First-principles data

Within DFT (r2SCAN), Zn4Li2O5 (I-4) is found to have a Fröhlich coupling α of the electrons of 1.20, a binding of the electrons' large polaron of 83.2 meV, a mass of the electrons' large polaron of 0.395 mₑ, a Fröhlich coupling α of the holes of 2.92, a binding of the holes' large polaron of 206.8 meV and a mass of the holes' large polaron of 4.040 mₑ.
Within DFT (r2SCAN), ZnCu2O2 (I4/mmm) is found to have a Fröhlich coupling α of the electrons of 0.85, a binding of the electrons' large polaron of 43.7 meV, a mass of the electrons' large polaron of 0.940 mₑ, a Fröhlich coupling α of the holes of 2.22, a binding of the holes' large polaron of 116.7 meV and a mass of the holes' large polaron of 12.571 mₑ.
Within DFT (r2SCAN), Sr3BO3P (P63/mmc) is found to have a Fröhlich coupling α of the electrons of 1.49, a binding of the electrons' large polaron of 64.3 meV, a mass of the electrons' large polaron of 0.415 mₑ, a Fröhlich coupling α of the holes of 4.05, a binding of the holes' large polaron of 183.7 meV and a mean energy of the longitudinal polar phonons of 43 meV.
Within DFT (r2SCAN), AlGa3N4 (Pmn21) is found to have a Fröhlich coupling α of the electrons of 0.53, a binding of the electrons' large polaron of 50.4 meV, a mass of the electrons' large polaron of 0.255 mₑ, a Fröhlich coupling α of the holes of 1.29, a binding of the holes' large polaron of 124.5 meV and a mass of the holes' large polaron of 2.286 mₑ.